DFT results

Ba2PbRuO6 (I4/m)
functional: HSE06
maximum site-projected spin moment: 1.955 Bohr magnetons